amorphous HfO₂ surface of 6.7 OH/nm² carrying the O-MoO₂Br* product of the MoO₂Br₂ step O-H* + MoO₂Br₂ → O-MoO₂Br* + HBr, reaction MoO2Br* + H2 → MoHO2* + HBr, 1.19 nm² of surface per supercell
functional: HSE06-D3(BJ)//r2SCAN+rVV10
remark: not checked against measurements; one patch of a glass that a learned potential made
activation barrier from the adsorbed state: 1.22 eV
ETS − E(separated reactants): 1.07 eV
ΔE, separated reactants → adsorbed products: 0.98 eV
overall energy change of reaction from isolated reactants to isolated products: 1.40 eV
gaseous product desorption energy: 0.42 eV